Computed values

- Ba₂SrInO (P4/mmm), substitutional zirconium impurity at the barium site, 1 in 12: AM05 density of states within about 0.4 eV of the Fermi level 0.605 states/eV per atom
- Ti₄PdS₈ (C2/m): HSE06 density of states within about 0.4 eV of the Fermi level 0.187 states/eV per atom
- LaAg2Zn (R-3m), (11-20) surface, 9.1 Å film: HSE06 density of states within about 0.2 eV of the Fermi level 0.632 states/eV per atom
- Fe₂ZrO₅ (Cmcm), neutral vacancy on the oxygen sublattice (next to 2 Fe and 2 Zr), 48-atom cell: r2SCAN (remark: doubtful: the run may have ended in a false, metastable or unconverged electronic or spin state) mean outward shift of the defect site's first shell of neighbours 0.046 Å, largest shift of a host atom 0.217 Å
- Ca₄Cu (Pm3̄m), neutral calcium interstitial, 40-atom cell, Cu-rich: r2SCAN (remark: doubtful: the cells may differ in a second way, such as a distortion that only some of them made, so their differences needn't come from the stated change) formation energy 0.8 eV
- ordered Hf₀.₃₇₅Zr₀.₅Ti₀.₁₂₅N (Cm), neutral vacancy on the zirconium sublattice (site 3 of 4), 48-atom cell: HISS density of states within about 0.4 eV of the Fermi level 0.252 states/eV per atom
- Y₃Rh₄In₇ (P1̄): r2SCAN density of states within about 0.4 eV of the Fermi level 0.527 states/eV per atom
- NaSrCuF₆ (P312), neutral sodium interstitial, 27-atom cell: PBEsol net spin moment of the cell 5 μB, largest spin moment on one atom 1.106 μB
- InGeI₃ (Cmcm), substitutional lead impurity at the indium site, 1 in 6: vdW-DF2 (remark: doubtful) net spin moment of the cell 0.003 μB, largest spin moment on one atom 0.000 μB
- Sn3GeSSe7 (Cm), sheet, 1 layer: PET-MAD-S 1.6+D3(BJ) (machine-learned potential) formation energy -0.3 eV/atom
- Mn₂PdNi₃ (P2/m): r2SCAN lattice constant a 3.758 Å, lattice constant b 3.493 Å, lattice constant c 5.977 Å, density 8.746 g/cm³, mean distance to the nearest neighbour 2.557 Å, mean distance from Pd to its 12 nearest neighbours 2.601 Å
- V₄N₂PAs (P6̄m2): HSE06 density of states within about 0.4 eV of the Fermi level 0.498 states/eV per atom
- HfW₂MoSi₇As (Amm2), close pair: HSE06 density of states within about 0.4 eV of the Fermi level 0.216 states/eV per atom
- HfO₂ (hafnium dioxide) (Pbcn), (010) face, 11.4 Å film: r2SCAN surface energy 1.5 J/m2
- Mg10SeSTe8 (C222): PBEsol hole mass (harmonic mean over directions) 0.454 m_e, energy of mixing from Mg5STe4 and Mg5SeTe4 in the I-4m2 structure -0.079 meV/atom
- TaNi4Al5 (P4/mmm): r2SCAN density of states within about 0.2 eV of the Fermi level 0.370 states/eV per atom